DFT results

| crystal | space group | case | theory | result |
|---|---|---|---|---|
| Hf₄NbC₅ | C2/m, no. 12 | Ti_Hf center (site 1 of 2), 1 of 12 replaced | r2SCAN | density of electronic states g(E) within roughly 0.4 eV on either side of the Fermi level 0.198 states/eV per atom |
| Fe₄AlSi₃ | P4/mmm, no. 123 | Zn_Al center, 1 of 4 replaced | LDA | density of electronic states g(E) within roughly 0.4 eV on either side of the Fermi level 0.590 states/eV per atom |
| Ti₂FePt₂CuAl₂ | P-4m2, no. 115 | - | r2SCAN | density of electronic states g(E) within roughly 0.4 eV on either side of the Fermi level 0.470 states/eV per atom; degree of spin polarisation around EF 10.64 %; largest local magnetic moment (spin contribution) 2.102 μB |
| ordered Hf₀.₈Zr₀.₂Se₁.₂Te₀.₈ | P3m1, no. 156 | neutral Oᵢ center, 45-site supercell | r2SCAN+D3(BJ)-ATM | density of electronic states g(E) within roughly 0.4 eV on either side of the Fermi level 0.163 states/eV per atom |